Calculated properties

α-cristobalite SiO2(101) with 4.9 single silanols per nm², etch step (*NH)SiF(CH3)2 + HCl(g) → *NH2 + SiClF(CH3)2(g) (HCl breaking the last Si-N back bond), 1.63 nm² cell | HSE06-D3(BJ)//r²SCAN+rVV10 with a ωB97M-V cluster correction (remark: r2SCAN+rVV10 missed its lab check on barriers; a higher saddle may lie on the way; the saddle covers only a later part of the step) | activation barrier relative to the adsorbed reactants: 0.72 eV | barrier height relative to the separated reactants: 0.18 eV
Mo(110) + 8.0 F nm⁻² (terrace), etch step *MoF5 + *F → MoF6(g) (the Mo is an adatom, and takes F from the terrace), cell area 1.12 nm² | r²SCAN+rVV10 (remark: not checked against measurements; a higher saddle may lie on the way; a lower path may exist; the saddle may be that of another motion) | reaction barrier: 1.22 eV | overall barrier height with desorption, max(E$_j$ − E$_i$) for state j after state i: 4.75 eV
bare zinc-blende ZnS(110), etch step CH3F(g) → CH3 (on 1 S) + F (on 1 Zn) (CH3F breaking its C-F bond), 1.22 nm² cell | rev-vdW-DF2//r²SCAN+rVV10 (remark: not checked against measurements) | activation barrier relative to the adsorbed state: 1.06 eV | TS energy relative to separated reactants: 0.69 eV | backward reaction barrier: 1.04 eV | overall barrier height, max(E$_j$ − E$_i$) for state j after state i: 1.06 eV
bare Ta(110), reaction F* + H* → HF (ligand's removal by adsorbed hydrogen; following HF → F* + H*), 1.23 nm² cell | RPBE//r²SCAN+rVV10 (remark: not checked against measurements) | energy barrier: 2.39 eV | reverse barrier height with respect to the products in their adsorbed state: 0.05 eV | overall kinetic barrier for reaction and desorption (largest cumulative climb between any state and a later one): 2.39 eV